Computed values

Ba3Ca2Bi4 (space group #12) was studied in r2SCAN+rVV10, where its absorption of a small sphere in water (400 to 700 nm) equals 10 μm²/μm³ and its absorption of a small sphere in water (700 to 1350 nm) equals 1.2 μm²/μm³.
Within r²SCAN, Ca3TaNb2N6 (space group #12) is found to have a quadrupole coupling size (Nb) of 17.3 MHz and a highest NQR line (Nb) of 2.89 MHz.
Sc2RhGa5 (space group #139) was studied in r²SCAN, where its unscreened plasma energy of free electrons equals 5.31 eV, its least unscreened plasma energy over polarisations equals 4.76 eV, its lowest plasmon equals 14.63 eV, its plasmonic quality −ε1/ε2 at 633 nm equals 0.21, its sunlight absorbed by an opaque piece equals 35 % and its daylight through a 10 nm film equals 21 %.
Within r2SCAN+U shifted to the HSE06 gap, Li3MoO4 (space group #59) is found to have a refractive index at long wavelengths of 2.07, an electronic permittivity of 4.30, a refractive index at 589 nm of 1.99, a birefringence at long wavelengths of 0.081, a birefringence at 589 nm of 0.394 and an onset of direct absorption at 1 per μm of 1.43 eV.
Ni2PdF6 (space group #136) was studied in HSE, where its computed least direct gap equals 3.95 eV.
Na2Ba3Pd (space group #65) was studied in r²SCAN, where its field gradient Vzz (Na) equals 0.08 ×10²¹ V/m², its field gradient's asymmetry (Na) equals 0.91, its quadrupole coupling size (Na) equals 0.192 MHz and its highest NQR line (Na) equals 0.108 MHz.
Ba2PbNpO6 (space group #12) was studied in r²SCAN, where its sizes of spin moments (with spin-orbit coupling, Np) equals 0.97 μB.
Ba13Bi11O36 (space group #2) was studied in r²SCAN, where its electrons per atom (filled shells, Ba 5p) equals 5.9, its band centre from the Fermi level (filled shells, Ba 5p) equals -11.83 eV, its electrons per atom (filled shells, Bi 6s) equals 1.3, its band centre from the Fermi level (filled shells, Bi 6s) equals -9.02 eV, its electrons per atom (filled shells, Bi 6p) equals 1.2 and its band centre from the Fermi level (filled shells, Bi 6p) equals -4.62 eV.
ScIr2Ga7 (space group #139) was studied in r²SCAN, where its width of hyperbolic range equals 0.00 eV and its mean interband ε2 from 800 to 2500 nm equals 32.
Within r²SCAN, CaCu2Sn (space group #194) is found to have a states at the Fermi level per eV per atom of its element (Ca 3d) of 0.39, a states at the Fermi level per eV per atom of its element (Cu 3d) of 0.084, a states at the Fermi level per eV per atom of its element (Sn 5s) of 0.025 and a states at the Fermi level per eV per atom of its element (Sn 5p) of 0.42.
CsK2LaI6 (space group R3) was studied in r2SCAN+rVV10, where its formation energy equals -1.70 eV/atom.
Within r²SCAN, LaYPt4Sn2 (space group #187) is found to have an elastic constant (C11) of 208 GPa, an elastic constant (C12) of 122 GPa, an elastic constant (C13) of 84.2 GPa, an elastic constant (C33) of 152 GPa and an elastic constant (C44) of 46.0 GPa.
Within r²SCAN, Pt7Ag (space group Fm-3m) is found to have an electrons per atom (filled shells, Pt 5d) of 9.0, a band centre from the Fermi level (filled shells, Pt 5d) of -3.26 eV, an electrons per atom (filled shells, Ag 4d) of 9.8 and a band centre from the Fermi level (filled shells, Ag 4d) of -4.26 eV.
V4AlC2S (space group #187) was studied in r²SCAN, where its unscreened plasma energy of free electrons equals 3.83 eV, its least unscreened plasma energy over polarisations equals 1.99 eV, its lowest plasmon equals 22.77 eV, its sunlight absorbed by an opaque piece equals 44 %, its daylight through a 10 nm film equals 24 % and its width of hyperbolic range equals 0.00 eV.
Within r²SCAN, La2ZnSn (space group P4/mmm) is found to have a nearest neighbours (La–Sn) of 3.36 Å and a nearest neighbours (La–Zn) of 3.36 Å.
ordered InAs0.75P0.25 (space group #25) was studied in r2SCAN+rVV10, where its elastic constant (C44) equals 40.1 GPa, its elastic constant (C55) equals 40.1 GPa and its elastic constant (C66) equals 19.2 GPa.